GGA-PBEsol gives the (100) surface of Ga2AlSb3 in Imm2 (4.3 Å film) a valence band maximum below the vacuum level of 4.96 eV.
GGA-PBEsol predicts that InGaAsBi(11-20) surface in R3m, #160 (t_film = 8.8 Å) has a valence band maximum below the vacuum level of 4.44 eV.
GGA-PBEsol predicts that phosphorus at the germanium position (PGe) in ordered Ge0.125Si0.875 in R3m, #160 (1 in every 4 substituted) has a unit cell dimension a of 3.855 Å, a c of 37.53 Å, an avg. dopant–NN distance (4 neighbors) of 2.344 Å and a lattice volume change on a per-atom basis of -1.139 %.
r²SCAN predicts that cubic CoZrF6 has a spin polarization ratio near the Fermi energy of -100 % and a maximum site-projected spin moment of 2.635 μ_B.
GGA-PBE gives CdInAlO4(11-20) surface in R3m, #160 (t_film = 5.0 Å) an average nearest-neighbor distance of 1.958 Å, a distance between the top and bottom atomic planes of the slab of 3.932 Å and a shortest interatomic distance of 1.776 Å.
GGA-PBEsol predicts that Pt2Mo-type VNi2 in Immm has a formation energy per atom of -0.27 eV/atom.
AM05 gives YFe2Si2 in I4/mmm, #139 (remark: doubtful) an electronic DOS in a window of about ±0.4 eV centered on the Fermi energy of 0.832 states/eV per atom.
r²SCAN gives ordered InP0.5Sb0.5(11-20) surface in P3m1, #156 (t_film = 17.8 Å) (remark: doubtful: it includes the strain energy of another functional's geometry) a γ_surf of 0.36 J/m^2.